Simulation summary

CaPdPtGa2 (I-4m2)
functional: r2SCAN meta-GGA
unscreened free-electron (Drude) plasma energy: 4.72 eV
lowest unscreened intraband plasma energy over electric-field directions: 4.51 eV
lowest plasmon energy: 3.09 eV
width of the transparency window above the plasmon: 0.00 eV
plasmonic quality factor −ε1/ε2 at 633 nm: 0.91
total solar absorptance of an opaque surface: 31 %

Cu2Sn (Fd-3m)
functional: r2SCAN meta-GGA
unscreened free-electron (Drude) plasma energy: 7.36 eV
lowest plasmon energy: 14.41 eV
plasmonic quality factor −ε1/ε2 at 633 nm: 0.73
total solar absorptance of an opaque surface: 25 %
T_lum (film thickness 10 nm): 15 %
average interband ε₂ between 800 and 2500 nm: 42

Sr2Cu15Zn2 (R-3m)
functional: r2SCAN meta-GGA
unscreened free-electron (Drude) plasma energy: 4.82 eV
lowest unscreened intraband plasma energy over electric-field directions: 4.47 eV
lowest plasmon energy: 10.00 eV
plasmonic quality factor −ε1/ε2 at 633 nm: 1.3
total solar absorptance of an opaque surface: 24 %
T_lum (film thickness 10 nm): 36 %

Cu2PdGeSe4 (I-42m)
functional: r2SCAN meta-GGA
unscreened free-electron (Drude) plasma energy: 2.67 eV
lowest unscreened intraband plasma energy over electric-field directions: 2.50 eV
lowest plasmon energy: 16.66 eV
total solar absorptance of an opaque surface: 60 %
T_lum (film thickness 10 nm): 63 %
spectral extent of optical hyperbolicity: 0.00 eV

Zr3TiIn2 (Cmmm)
functional: r2SCAN meta-GGA
unscreened free-electron (Drude) plasma energy: 2.31 eV
lowest unscreened intraband plasma energy over electric-field directions: 2.00 eV
lowest plasmon energy: 14.31 eV
plasmonic quality factor −ε1/ε2 at 633 nm: 0.09
total solar absorptance of an opaque surface: 42 %
T_lum (film thickness 10 nm): 24 %

Ca3Pd2Au4 (C2/m)
functional: r2SCAN meta-GGA
unscreened free-electron (Drude) plasma energy: 4.49 eV
lowest unscreened intraband plasma energy over electric-field directions: 3.03 eV
lowest plasmon energy: 9.50 eV
plasmonic quality factor −ε1/ε2 at 633 nm: 0.37
total solar absorptance of an opaque surface: 39 %
T_lum (film thickness 10 nm): 39 %

Sr5Al4 (C2/m)
functional: r2SCAN meta-GGA
unscreened free-electron (Drude) plasma energy: 2.08 eV
lowest unscreened intraband plasma energy over electric-field directions: 1.68 eV
lowest plasmon energy: 10.34 eV
plasmonic quality factor −ε1/ε2 at 633 nm: 0.32
total solar absorptance of an opaque surface: 47 %
T_lum (film thickness 10 nm): 39 %

MgIr2In4 (R-3m)
functional: r2SCAN meta-GGA
unscreened free-electron (Drude) plasma energy: 4.85 eV
lowest unscreened intraband plasma energy over electric-field directions: 3.85 eV
lowest plasmon energy: 13.25 eV
plasmonic quality factor −ε1/ε2 at 633 nm: 0.51
total solar absorptance of an opaque surface: 36 %
T_lum (film thickness 10 nm): 29 %

Sc2Rh4Ir2C (I4/mmm)
functional: r2SCAN meta-GGA
unscreened free-electron (Drude) plasma energy: 5.10 eV
lowest unscreened intraband plasma energy over electric-field directions: 5.01 eV
lowest plasmon energy: 20.90 eV
total solar absorptance of an opaque surface: 42 %
T_lum (film thickness 10 nm): 17 %
spectral extent of optical hyperbolicity: 0.00 eV

YCo4Si (P-6m2)
functional: r2SCAN meta-GGA
unscreened free-electron (Drude) plasma energy: 4.18 eV
lowest unscreened intraband plasma energy over electric-field directions: 3.65 eV
lowest plasmon energy: 16.58 eV
plasmonic quality factor −ε1/ε2 at 633 nm: 0.43
total solar absorptance of an opaque surface: 37 %
T_lum (film thickness 10 nm): 24 %

Ta2PtSe4S2 (C2/m)
functional: r2SCAN+rVV10
unscreened free-electron (Drude) plasma energy: 2.26 eV
lowest unscreened intraband plasma energy over electric-field directions: 0.19 eV
lowest plasmon energy: 21.37 eV
total solar absorptance of an opaque surface: 65 %
T_lum (film thickness 10 nm): 47 %
spectral extent of optical hyperbolicity: 0.71 eV

Nb4InC2O (P-6m2)
functional: r2SCAN meta-GGA
unscreened free-electron (Drude) plasma energy: 4.66 eV
lowest unscreened intraband plasma energy over electric-field directions: 2.08 eV
lowest plasmon energy: 17.52 eV
plasmonic quality factor −ε1/ε2 at 633 nm: 0.00
total solar absorptance of an opaque surface: 42 %
T_lum (film thickness 10 nm): 28 %